| compound | system | functional | shortest ruthenium–tellurium distance [Å] |
|---|---|---|---|
| one Ru atom on free-standing monolayer 1H-MoTe2 with O in place of one Te of the upper face | at its deepest site | r2SCAN+rVV10 | 2.58 |